Simulation summary

We ran optB86b-vdW on 1L SnS₂ on 1L HfS₂ with parallel alignment and AbC-AbC stacking order (bottom-up stacking notation, uppercase anions, strained into a commensurate 1×1 cell) (remark: not checked against measurements) and found that its valence band maximum relative to the vacuum above is -6.588 eV and its conduction band minimum relative to the vacuum above is -5.453 eV.

When the etch step (*O)3Si(CH3) + HF(g) + NH3(g) → (*O)2SiF(CH3) + *OH + NH3(g) (HF breaking the Si-O back bond, with NH3 as the proton's relay) on amorphous SiO2 with 4.1 Si-CH3 per nm² (at the Si that starts bonded to O at 1.61, O at 1.64, O at 1.66 and C at 1.84 Å, whose 1.66 Å bond breaks, 1.45 nm² cell) is calculated with r²SCAN+rVV10 (remark: not checked against measurements; one patch of a glass that a learned potential made; one site of one small amorphous model), the co-adsorption energy of both molecules before reaction (negative if bound) is -1.23 eV and the reaction energy (from the separated reactants to the separated products, at the best site found) is -1.87 eV.

When near-interface W_In after H addition in a stack of amorphous Al₂O₃ on (001)-oriented bixbyite In₂O₃ (3.7 Å past interface 1 into the bixbyite In₂O₃) is calculated with r2SCAN (remark: one site in one model; shallow levels aren't counted; the passivant doesn't stay bonded at the defect), the stable charge with the Fermi level at the VBM of bixbyite In2O3 is 4 e and the stable charge with the Fermi level at the CBM of bixbyite In2O3 is 3 e.

We ran r²SCAN+rVV10 on wurtzite ZnO with Be on 25% of the cation sites ((0001) film at -1% biaxial strain, one quasi-random Zn36Be12O48 cell) and found that its density is 5.496 g/cm³, its effective polar phonon frequency (perpendicular to c) is 467 cm-1 and its effective polar phonon frequency (along c) is 427 cm-1.

We ran r²SCAN ΔSCF on r²SCAN+rVV10 geometries on a C atom (bonded to H and 2 N; C-N 1.32 to 1.34 Å) of gaseous 1,2,4-triazole (isolated molecular species) and found that its core-level C 1s binding energy (from the vacuum level, calibrated to one measured line) is 292.76 eV, its core-level C 1s binding-energy shift (relative to C bonded to 4 H in gaseous CH4) is 1.92 eV, its initial-state part of the C 1s shift (relative to C bonded to 4 H in gaseous CH4) is 2.71 eV and its final-state (screening) part of the C 1s shift (relative to C bonded to 4 H in gaseous CH4) is -0.79 eV.

We ran PBE0-D3(BJ)//ωB97X-D3(BJ) on WCl₄(OH) → WCl₃(OH) + Cl (gas phase) (remark: not checked against measurements) and found that its bond dissociation energy at 0 K is 3.21 eV.

When complex of one Ta atom on an Si site and one Si vacancy in hexagonal TaSi₂ (No. 180) is calculated with r2SCAN (remark: not checked against measurements), the migration volume (along c) is 3.4 Å³, the Vineyard attempt frequency (along c) is 11 THz and the magnitude of the saddle's imaginary frequency (along c) is 3.0 THz.

We ran r2SCAN on interfacial O in the Cu(111)/Si₃N₄(0001) coincidence interface (beta polymorph of Si₃N₄) (preferred site, area per solute 0.50 nm², surface cell ratio 9:1, relative rotation 0°, residual Si₃N₄ strain -0.3% / -0.3%) (remark: an idealized interface, with no sites tried inside the Si3N4) and found that its shortest O-Si distance from the solute is 1.62 Å, its shortest O-Cu distance from the solute is 1.92 Å, its Bader charge of the O solute is -1.46 e, its Hirshfeld magnetic moment of the O solute is 0.00 μB and its Voronoi volume of the O solute is 10.5 Å³.

We ran optB88-vdW//rev-vdW-DF2 on SiCl3F adsorbed on Si-terminated tetragonal WSi2(112) (remark: the same calculation in rev-vdW-DF2 missed its lab check) and found that its adsorption energy (negative if bound) is -0.50 eV and its formation energy (against HF(g), SiH4(g), HCl(g) and H2(g)) is -4.26 eV.

We ran harmonic transition-state theory on RPBE//rev-vdW-DF2 on the reaction Ru(C6H6)(chd)* + O* → Ru(C6H6)* + cyclo[CH(O)CH2CH2CHCHCH]* on Ru(10-15) (chd: 1,3-cyclohexadiene) (remark: only an estimate, as no saddle converged) and found that its log10 of the forward rate constant in s⁻¹ (200 °C, per site at unit coverages) is -5.8, its log10 of the forward rate constant in s⁻¹ (300 °C, per site at unit coverages) is -2.4, its log10 of the forward rate constant in s⁻¹ (400 °C, per site at unit coverages) is 0.1 and its log10 of the backward rate constant in s⁻¹ (300 °C, per site at unit coverages) is -9.4.

We ran r²SCAN+rVV10 on BuPO3H2 adsorbed on 4H-SiC(0001), with one OH on each top Si atom (coverage 0.56 per nm², intact) (remark: an idealized termination) and found that its deformation energy of the surface is 0.54 eV, its deformation energy of the adsorbate is 0.16 eV, its interaction energy of the deformed adsorbate and surface is -1.78 eV and its nonlocal dispersion term of the adsorption energy is -0.44 eV.

When MoCl5 adsorbed on a full inhibitor layer of hexafluoroacetylacetone (enol) (bound by Hhfac → C5HO2F6* + ½ H2; 2.8 per nm²) on bare TiN(100) slab (in-plane cell area 1.78 nm²) is calculated with transition-state theory on optB88-vdW//r²SCAN+rVV10 (remark: not checked against measurements; the adsorbed precursor is ionized, so this holds only at about one per cell; with estimated vibrations), the Arrhenius activation energy of molecular desorption (400 °C) is 0.67 eV, the log10 of the rate constant of molecular desorption in s⁻¹ (250 °C) is 10.3, the log10 of the rate constant of molecular desorption in s⁻¹ (400 °C) is 11.8 and the log10 of the rate constant of molecular desorption in s⁻¹ (550 °C) is 12.7.

We ran transition-state theory on ωB97M-V//r²SCAN+rVV10 with a CCSD(T) cluster correction on the etch step (*Si)2Si(OH)2 + H2O(g) → (*Si)Si(OH)3 + *SiH (H2O breaking the Si-Si back bond; once the site has reacted with 1 H2O) on (2×1) Si(100) with H on every dimer atom, one each (1.18 nm² slab cell) (remark: r2SCAN+rVV10 missed its lab check on barriers) and found that its log10 of the rate of crossing the barrier in s⁻¹ (from the gas at 1 Torr, per free site, 25 °C) is -17.3, its log10 of the rate of crossing the barrier in s⁻¹ (from the gas at 1 Torr, per free site, 250 °C) is -9.2, its log10 of the rate of crossing the barrier in s⁻¹ (from the gas at 1 Torr, per free site, 600 °C) is -4.8, its log10 of the rate constant of crossing the barrier in s⁻¹ (from the adsorbed state, 25 °C) is -13.4, its log10 of the rate constant of crossing the barrier in s⁻¹ (from the adsorbed state, 250 °C) is -2.6 and its log10 of the rate constant of crossing the barrier in s⁻¹ (from the adsorbed state, 600 °C) is 3.0.

We ran LAK on r²SCAN geometries on an In atom (bonded to 6 O; 3.50 Å from the defect) at interstitial H (charge -1; as H on metal; nearest metals Zn at 1.7 Å, In at 1.8 Å, Zn at 2.6 Å, Ga at 3.2 Å and Zn at 3.2 Å) in amorphous oxide with a metal composition of In:Ga:Zn = 1:1:4 (remark: such values missed their lab check, which had only other elements; a learned potential made the glass; usually not the lowest form at this charge) and found that its quadrupole coupling C_Q of ¹¹⁵In is -344 MHz.

We ran ωB97M-V with measured sublimation enthalpies and rev-vdW-DF2's formation energy of the solid on the reaction Pt(CH3)2(cod)(g) + SiH2I2(g) → PtSi(s) + 4 C2H2(g) + 3 H2(g) + 2 CH3(g) + 2 I(g) (cod: 1,5-cyclooctadiene) (remark: this method missed its lab check) and found that its reaction enthalpy at 298 K is 13.11 eV.

We ran CCSD(T)//ωB97X-D3(BJ) on the gas-phase dissociation SiH2(thf) → SiH(thf) + H (thf: tetrahydrofuran) (remark: not checked against measurements) and found that its bond dissociation energy at 0 K is 3.31 eV.

We ran rev-vdW-DF2 on SiF adsorbed on Pt(111) (slab cell with a surface area of 1.29 nm²) (remark: the surface itself rearranges; may be far too high, as forms that rebuild the surface were set aside) and found that its mean formation energy per adsorbate (7.8 per nm², against HF(g), SiH4(g) and H2(g)) is -3.10 eV.

We ran ωB97X-D3(BJ) on gaseous PHF2⁺ (doublet, cation of: difluorophosphine) and found that its Hirshfeld charge on the P atom is 0.82 e, its Hirshfeld charge on the H atom is 0.14 e, its Hirshfeld charge on each F atom is 0.02 e, its Hirshfeld spin population on the P atom is 0.70, its Hirshfeld spin population on the H atom is 0.12 and its Hirshfeld spin population on each F atom is 0.09.

We ran B2GP-PLYP-D3(BJ)//ωB97X-D3(BJ) on the gas-phase dissociative ionization e⁻ + Si(OH)3(OMe) → Si(OH)3⁺ + OCH3 + 2 e⁻ (remark: not checked against measurements) and found that its thermochemical threshold energy at 0 K is 11.98 eV.

When the (110) surface of polar orthorhombic (Pmn21) HfO2 (with water at a chemical potential of -1.5 eV from a free molecule's energy at 0 K, lowest termination found) is calculated with r²SCAN+rVV10 (remark: this method missed its lab check), the surface energy is 1.57 J/m².

When an O atom (bonded to 1 Ga and 2 Zn; 2.65 Å from the defect) at interstitial H (charge -1; as H on metal; nearest metals Zn at 1.7 Å, In at 2.0 Å, Zn at 2.4 Å, Ga at 3.2 Å and In at 3.2 Å) in amorphous In-Ga-Zn oxide (In:Ga:Zn = 4:2:3) is calculated with LAK on r²SCAN geometries (remark: such values missed their lab check; a learned potential made the glass; usually not the lowest form at this charge; the sign means little, as η is near 1), the quadrupole coupling C_Q of ¹⁷O is 4.70 MHz.

When (cyclopentadienyl)trimethoxohafnium adsorbed on a full inhibitor layer of butanethiol (bound by BuSH → C4H9* + S* + ½ H2; 2.7 per nm²) on pristine W(110) (in-plane cell area 1.48 nm²) is calculated with optB88-vdW//r²SCAN+rVV10 (remark: not checked against measurements), the molecular adsorption energy (negative if bound) is -1.06 eV.

When CH₃C(O)CHC(CH₂)O ligand transfer from adsorbed Co(CH₃C(O)CHC(CH₂)O)(acac) to the Co(0001) surface leaving adsorbed Co(acac) (acac: acetylacetonate) is calculated with rev-vdW-DF2 (remark: this method missed its lab check; no saddle, and the path may rise further), the energy of the proposed path's top above the adsorbed reactant is 0.75 eV.

When SiFCl₂Br → SiCl₂Br + F (gas phase) is calculated with B2GP-PLYP-D3(BJ)//ωB97X-D3(BJ) (remark: not checked against measurements), the bond dissociation energy at 0 K is 6.46 eV.